Calculated properties

| Crystal | System | Theory | Remark | Transition level above valence band of amorphous InGaZnO4 (+2/0) [eV] |
|---|---|---|---|---|
| near-interfacial V_O in an amorphous HfO<sub>2</sub>/InGaZnO<sub>4</sub> bilayer, both layers amorphous | site in the amorphous InGaZnO<sub>4</sub> film, 5.2 Å off interface 2, bonds to 1 gallium and 2 indium | r²SCAN | one site in one model; one charge is only metastable; the glass itself may hold the carrier; includes a wider rearrangement of the stack; not converged with the cell's size; a lower structure may be missing; the same calculation in HSE06 missed its lab check | 1.79 |